Simulation summary

Compound & Case & Functional & Remark & Result \\
\hline
a free-standing (001) film of 7 cation layers cut from tetragonal (P42/nmc) ZrO2 & indexed on a 3.6 × 3.6 × 5.2 Å cell, bare & r2SCAN+rVV10 & not checked against measurements & mean cation q$_{Bader}$ (cation layer 1 from the surface, two-face average) 2.60 e; mean cation q$_{Bader}$ (cation layer 2 from the surface, two-face average) 2.67 e; mean cation q$_{Bader}$ (cation layer 3 from the surface, two-face average) 2.68 e; mean cation q$_{Bader}$ (cation layer 4 from the surface, two-face average) 2.68 e \\
freestanding (111)-oriented HfO$_{2}$ thin film 2 cation layers thick, cut from the ferroelectric orthorhombic Pca2_1 phase & polar axis: c, in-plane lattice: relaxed, areas: as cut, surfaces: bare, face labels: by as-cut polarization & r2SCAN+rVV10 & not checked against measurements; the film left that phase as it relaxed, and what it became depends on the search & average Bader charge per cation in cation layer 1 from the P+ surface 2.64 e; average Bader charge per cation in cation layer 2 from the P+ surface 2.64 e \\